DFT results

Formula, Symmetry, System, Theory, Remark, Result
4H-SiC, P63mc, "complex formed by vanadium on the Si site and P on the C site, lowest-energy structure taken separately for each charge", DD-r²SCAN, not checked against measurements, "relaxation volume in charge state +1 with the Fermi level at the valence band maximum 13.4 Å3; relaxation volume at charge +1, Fermi level at the bottom of the conduction band 13.8 Å3; formation energy shift per percent of tensile biaxial (001) strain, q = +1, at E_F = E_V -514 meV/%; lowest slope of formation energy vs. tensile strain among defect orientations, uniaxial stress along [100], charge +1, Fermi level at the valence band maximum -206 meV/%; formation energy change per unit tensile strain under [100] uniaxial stress, highest value over orientations, q = +1, E_F at the valence band maximum -203 meV/%"
monoclinic HfO2, P21/c, "F(O)–Ca(Hf) pair, lowest-energy structure taken separately for each charge", DD-r²SCAN, not checked against measurements, "relaxation volume in charge state -1 with the Fermi level at the valence band maximum 8.5 Å3; relaxation volume at charge -1, Fermi level at the bottom of the conduction band 7.2 Å3; formation energy shift per percent of tensile biaxial (001) strain, q = -1, at E_F = E_V -146 meV/%; linear coefficient of E_f(ε) for uniaxial stress in the [100] direction, ε > 0 in tension, charge state -1, ε_F at the VBM -99 meV/%"
wurtzite AlN, P63mc, "Li on Al's site next to Li on Al's site, in its lowest form at each charge", DD-r²SCAN, the spin is unsure; not checked against measurements, "relaxation volume in charge state -1 with the Fermi level at the valence band maximum 8.8 Å3; relaxation volume at charge -1, Fermi level at the bottom of the conduction band 1.8 Å3; formation energy shift per percent of tensile biaxial (001) strain, q = -1, at E_F = E_V -250 meV/%; lowest slope of formation energy vs. tensile strain among defect orientations, uniaxial stress along [100], charge -1, Fermi level at the valence band maximum -153 meV/%; formation energy change per unit tensile strain under [100] uniaxial stress, highest value over orientations, q = -1, E_F at the valence band maximum 30 meV/%"
monoclinic ZrO2, -, "Ga(Zr)–Al(Zr) pair, lowest-energy structure taken separately for each charge", HSE, not checked against measurements, "defect relaxation volume for q = 0 -4.4 Å3; rate of change of formation energy with (001) in-plane biaxial tensile strain at charge 0 221 meV/%; slope of defect formation energy vs. axial tensile strain, uniaxial stress in the [100] direction, q = 0 71 meV/%"
zinc-blende GaP, F-43m, "Y on Ga's site, in its lowest form at each charge", HSE, not checked against measurements, "defect relaxation volume for q = 0 19.5 Å3; rate of change of formation energy with (001) in-plane biaxial tensile strain at charge 0 -122 meV/%; slope of defect formation energy vs. axial tensile strain, uniaxial stress in the [110] direction, q = 0 -60 meV/%"
InP, -, "Vac(P)–N(P) pair, lowest-energy structure taken separately for each charge", r²SCAN, -, "relaxation volume in charge state -1 with the Fermi level at the valence band maximum -48.2 Å3; relaxation volume at charge -1, Fermi level at the bottom of the conduction band -61.9 Å3; minimum dE_f/dε over defect orientations for biaxial tensile strain in the (001) plane, q = -1, E_F at the VBM 102 meV/%; (dE_f/dε_∥)_max over orientations, (001) biaxial strain, tension positive, q = -1, E_F = E_VBM 337 meV/%; lowest slope of formation energy vs. tensile strain among defect orientations, uniaxial stress along [110], charge -1, Fermi level at the valence band maximum 42 meV/%; formation energy change per unit tensile strain under [110] uniaxial stress, highest value over orientations, q = -1, E_F at the valence band maximum 169 meV/%"
α-quartz GeO2, P3121, "Ru(i), minimum-energy geometry along the jump path", DD-r²SCAN, not checked against measurements, "relaxation volume in charge state +1 with the Fermi level at the valence band maximum 13.8 Å3; relaxation volume at charge +1, Fermi level at the bottom of the conduction band 21.4 Å3"
zircon-type ZrSiO4, -, "Vac(O)–N(O) pair, lowest-energy structure taken separately for each charge", r²SCAN, not checked against measurements, "relaxation volume in charge state -1 with the Fermi level at the valence band maximum -0.3 Å3; relaxation volume at charge -1, Fermi level at the bottom of the conduction band -4.7 Å3; formation energy shift per percent of tensile biaxial (001) strain, q = -1, at E_F = E_V -11 meV/%; lowest slope of formation energy vs. tensile strain among defect orientations, uniaxial stress along [100], charge -1, Fermi level at the valence band maximum -15 meV/%; formation energy change per unit tensile strain under [100] uniaxial stress, highest value over orientations, q = -1, E_F at the valence band maximum 5 meV/%"
theta-Al2O3, C2/m, "N on O's site next to interstitial H, in its lowest form at each charge", HSE, the pair may not be bound; not checked against measurements, "relaxation volume in charge state -2 with the Fermi level at the valence band maximum 9.9 Å3; relaxation volume at charge -2, Fermi level at the bottom of the conduction band -4.6 Å3; formation energy shift per percent of tensile biaxial (001) strain, q = -2, at E_F = E_V -156 meV/%; linear coefficient of E_f(ε) for uniaxial stress in the [100] direction, ε > 0 in tension, charge state -2, ε_F at the VBM -62 meV/%"
cubic Sc2O3, Ia-3, "interstitial C, in the lowest form on its migration path", GGA-PBEsol, a rival form or path lies close; not checked against measurements, "relaxation volume in charge state -2 with the Fermi level at the valence band maximum 11.1 Å3; relaxation volume at charge -2, Fermi level at the bottom of the conduction band 9.1 Å3"
low quartz (SiO2), -, "Mg(Si)–C(O) pair, lowest-energy structure taken separately for each charge", HSE, depends on the cell's size; not checked against measurements, "relaxation volume in charge state +1 with the Fermi level at the valence band maximum -43.5 Å3; relaxation volume at charge +1, Fermi level at the bottom of the conduction band -26.7 Å3"
Si2N2O, Cmc21, "C on N's site next to a vacancy of N, in its lowest form at each charge", DD-r²SCAN, the pair may not be bound; not checked against measurements, "relaxation volume in charge state -2 with the Fermi level at the valence band maximum 8.2 Å3; relaxation volume at charge -2, Fermi level at the bottom of the conduction band -12.1 Å3; formation energy shift per percent of tensile biaxial (001) strain, q = -2, at E_F = E_V 57 meV/%; linear coefficient of E_f(ε) for uniaxial stress in the [100] direction, ε > 0 in tension, charge state -2, ε_F at the VBM -51 meV/%"
cubic TaC, Fm-3m, "Ar(i), other low-energy position, Ar in place of a host C pushed off-site, Ar neighbors Ta ×6 and C ×6, Ar offset 0.40 Å from the nearest regular C lattice site", r²SCAN, "rough, from a coarse k-mesh", relaxation volume 22.9 Å3
zinc-blende ZnS, -, "Vac(Zn)–Na(Zn) pair, lowest-energy structure taken separately for each charge", r²SCAN, not checked against measurements, "relaxation volume in charge state -1 with the Fermi level at the valence band maximum 3.1 Å3; relaxation volume at charge -1, Fermi level at the bottom of the conduction band -6.3 Å3; minimum dE_f/dε over defect orientations for biaxial tensile strain in the (001) plane, q = -1, E_F at the VBM -62 meV/%; (dE_f/dε_∥)_max over orientations, (001) biaxial strain, tension positive, q = -1, E_F = E_VBM 87 meV/%; lowest slope of formation energy vs. tensile strain among defect orientations, uniaxial stress along [110], charge -1, Fermi level at the valence band maximum -41 meV/%; formation energy change per unit tensile strain under [110] uniaxial stress, highest value over orientations, q = -1, E_F at the valence band maximum 94 meV/%"
A-La2O3, -, "Vac(O)–Sr(La) pair, lowest-energy structure taken separately for each charge", DD-r²SCAN, not checked against measurements, defect relaxation volume for q = 0 5.1 Å3
GaN, -, "Mn(Ga)–Ca(Ga) pair, lowest-energy structure taken separately for each charge", DD-r²SCAN, not checked against measurements, "defect relaxation volume for q = 0 10.0 Å3; rate of change of formation energy with (001) in-plane biaxial tensile strain at charge 0 -276 meV/%; strain derivative of the defect formation energy for uniaxial stress along [100] (tensile strain positive), charge state 0, minimum over defect orientations -123 meV/%; strain derivative of the defect formation energy for uniaxial stress along [100] (tensile strain positive), charge state 0, maximum over defect orientations -78 meV/%"
AlAs, -, "He(i), minimum-energy geometry along the jump path", HSE, not checked against measurements, defect relaxation volume for q = 0 3.9 Å3
cubic NiSi2, Fm-3m, "added Ge atom, on a Si site, having kicked out the Si atom", r²SCAN, the real crystal may never be dilute in its defects, defect relaxation volume (192-site supercell) 30.5 Å3; shortest defect–Ni distance 2.37 Å; Bader charge on the Ge point-defect atom 0.00 e
Si, -, "Cr(i)–In(Si) pair, lowest-energy structure taken separately for each charge", HSE, -, "relaxation volume in charge state +1 with the Fermi level at the valence band maximum 18.7 Å3; relaxation volume at charge +1, Fermi level at the bottom of the conduction band 15.8 Å3; minimum dE_f/dε over defect orientations for biaxial tensile strain in the (001) plane, q = +1, E_F at the VBM -165 meV/%; (dE_f/dε_∥)_max over orientations, (001) biaxial strain, tension positive, q = +1, E_F = E_VBM -100 meV/%; lowest slope of formation energy vs. tensile strain among defect orientations, uniaxial stress along [110], charge +1, Fermi level at the valence band maximum -95 meV/%; formation energy change per unit tensile strain under [110] uniaxial stress, highest value over orientations, q = +1, E_F at the valence band maximum -18 meV/%"
cubic diamond (C), -, "C(i)–S(C) pair, lowest-energy structure taken separately for each charge", HSE, -, "relaxation volume in charge state +1 with the Fermi level at the valence band maximum 16.5 Å3; relaxation volume at charge +1, Fermi level at the bottom of the conduction band 17.3 Å3; minimum dE_f/dε over defect orientations for biaxial tensile strain in the (001) plane, q = +1, E_F at the VBM -1095 meV/%; (dE_f/dε_∥)_max over orientations, (001) biaxial strain, tension positive, q = +1, E_F = E_VBM -551 meV/%; lowest slope of formation energy vs. tensile strain among defect orientations, uniaxial stress along [110], charge +1, Fermi level at the valence band maximum -569 meV/%; formation energy change per unit tensile strain under [110] uniaxial stress, highest value over orientations, q = +1, E_F at the valence band maximum -222 meV/%"
cubic Al, Fm-3m, "Ar(i), minimum-energy Ar_Al kick-out configuration, Ar adjacent to 15 Al, Al host atoms displaced from lattice sites", r²SCAN, "rough, from a coarse k-mesh", relaxation volume 48.5 Å3
cubic Au, Fm-3m, Zn on Au's site at the coherent twin boundary on (111), r²SCAN (VASP), -, relaxation volume far from the fault -3.0 Å3
zinc-blende BAs, -, "Mn(i), minimum-energy geometry along the jump path", HSE, not checked against measurements, defect relaxation volume for q = 0 10.9 Å3
HfZrO4, Pc, "Sc on Hf's site next to W on Hf's site, an ordered alloy, in its lowest form at each charge", DD-r²SCAN, not checked against measurements, defect relaxation volume for q = 0 -3.9 Å3